Y$_{3}$InO$_{6}$ [Cmc2$_{1}$] was studied in r2SCAN, where its elastic constant C$_{11}$ equals 248 GPa, its elastic constant C$_{12}$ equals 83.7 GPa, its elastic constant C$_{13}$ equals 86.1 GPa, its elastic constant C$_{22}$ equals 207 GPa, its elastic constant C$_{23}$ equals 62.5 GPa and its elastic constant C$_{33}$ equals 326 GPa.
Within r2SCAN+U and HSE06, Bi$_{2}$NiAlO$_{6}$ [R3] is found to have an elastic constant C$_{15}$ of -3.5 GPa.
Within r2SCAN+rVV10 and r2SCAN, Be1 Hg1 Te2 [Pmc2_1] is found to have an elastic constant C$_{44}$ of 20.1 GPa, an elastic constant C$_{55}$ of 19.4 GPa and an elastic constant C$_{66}$ of 20.4 GPa.
La$_{4}$Cu$_{4}$O$_{4}$SeS$_{3}$ [P4mm] was studied in r2SCAN, where its elastic constant C$_{11}$ equals 158 GPa, its elastic constant C$_{12}$ equals 67.6 GPa, its elastic constant C$_{13}$ equals 60.5 GPa, its elastic constant C$_{33}$ equals 111 GPa, its elastic constant C$_{44}$ equals 37.4 GPa and its elastic constant C$_{66}$ equals 64.2 GPa.
Within r2SCAN+U and HSE06, double perovskite Bi$_{2}$FeCrO$_{6}$ is found to have an elastic constant C$_{11}$ of 248 GPa, an elastic constant C$_{12}$ of 130 GPa, an elastic constant C$_{13}$ of 63.2 GPa, an elastic constant C$_{33}$ of 167 GPa, an elastic constant C$_{44}$ of 55.5 GPa and an elastic constant C$_{14}$ of 16.2 GPa.
Mg$_{2}$AlSbO$_{6}$ [R3] was studied in r2SCAN, where its elastic constant C$_{11}$ equals 361 GPa, its elastic constant C$_{12}$ equals 127 GPa, its elastic constant C$_{13}$ equals 109 GPa, its elastic constant C$_{33}$ equals 338 GPa, its elastic constant C$_{44}$ equals 114 GPa and its elastic constant C$_{14}$ equals 10.6 GPa.
RbClO$_{3}$ [R3m] was studied in r2SCAN, where its elastic constant C$_{11}$ equals 41.4 GPa, its elastic constant C$_{12}$ equals 13.8 GPa, its elastic constant C$_{13}$ equals 14.8 GPa, its elastic constant C$_{33}$ equals 22.1 GPa, its elastic constant C$_{44}$ equals 13.1 GPa and its elastic constant C$_{14}$ equals -1.0 GPa.
Cu$_{2}$AlBSe$_{4}$ [I-4] was studied in r2SCAN, where its elastic constant C$_{11}$ equals 117 GPa, its elastic constant C$_{12}$ equals 61.9 GPa, its elastic constant C$_{13}$ equals 67.4 GPa, its elastic constant C$_{33}$ equals 121 GPa, its elastic constant C$_{44}$ equals 52.5 GPa and its elastic constant C$_{66}$ equals 52.9 GPa.
Within r2SCAN+U and HSE06, Fe$_{2}$O$_{3}$ [Pna2$_{1}$] is found to have an elastic constant C$_{11}$ of 305 GPa, an elastic constant C$_{12}$ of 141 GPa, an elastic constant C$_{13}$ of 141 GPa, an elastic constant C$_{22}$ of 257 GPa, an elastic constant C$_{23}$ of 144 GPa and an elastic constant C$_{33}$ of 264 GPa.
Within r2SCAN+U and HSE06, LiFeSe$_{4}$O$_{10}$ [Pnc2] is found to have an elastic constant C$_{11}$ of 70.8 GPa, an elastic constant C$_{12}$ of 43.8 GPa, an elastic constant C$_{13}$ of 32.8 GPa, an elastic constant C$_{22}$ of 112 GPa, an elastic constant C$_{23}$ of 36.0 GPa and an elastic constant C$_{33}$ of 125 GPa.
Within r2SCAN, HfZrO4 [P21] is found to have an elastic constant C$_{44}$ of 89.1 GPa, an elastic constant C$_{55}$ of 129 GPa, an elastic constant C$_{66}$ of 91.8 GPa, an elastic constant C$_{15}$ of 4.1 GPa, an elastic constant C$_{25}$ of 0.9 GPa and an elastic constant C$_{35}$ of 0.2 GPa.
Ta$_{3}$Sb(PO$_{4}$)$_{6}$ [R3] was studied in r2SCAN, where its elastic constant C$_{15}$ equals 2.9 GPa.
Within r2SCAN and HSE06, BaCrSeO$_{6}$ [C2] is found to have an elastic constant C$_{11}$ of 245 GPa, an elastic constant C$_{12}$ of 101 GPa, an elastic constant C$_{13}$ of 57.1 GPa, an elastic constant C$_{22}$ of 224 GPa, an elastic constant C$_{23}$ of 53.2 GPa and an elastic constant C$_{33}$ of 141 GPa.
Within r2SCAN+rVV10 and r2SCAN, Sb2O2(CO3) [Cm] is found to have an elastic constant C$_{11}$ of 102 GPa, an elastic constant C$_{12}$ of 40.2 GPa, an elastic constant C$_{13}$ of 9.4 GPa, an elastic constant C$_{22}$ of 90.0 GPa, an elastic constant C$_{23}$ of 15.1 GPa and an elastic constant C$_{33}$ of 37.6 GPa.
ordered Ge$_{0.125}$Si$_{0.875}$ [P-43m] was studied in r2SCAN, where its elastic constant C$_{11}$ equals 163 GPa, its elastic constant C$_{12}$ equals 59.6 GPa and its elastic constant C$_{44}$ equals 80.3 GPa.
AgInTeSe [I2$_{1}$2$_{1}$2$_{1}$] was studied in r2SCAN+rVV10 and r2SCAN, where its elastic constant C$_{44}$ equals 17.3 GPa, its elastic constant C$_{55}$ equals 17.6 GPa and its elastic constant C$_{66}$ equals 19.7 GPa.